{"compound": "elementary step MoOF₄* + B* → MoOF₃* + BF* on Mo(110)", "method": "rev-vdW-DF2", "Mo-F bond length in the transition state (breaking bond) [Å]": 1.98, "F–B distance in the transition state, forming bond [Å]": 2.05, "absolute value of the transition-state imaginary frequency, frozen slab [cm-1]": 246, "total net Bader charge of the adsorbed species in the TS geometry [e]": -2.57, "ZPE correction to the forward barrier [eV]": -0.03}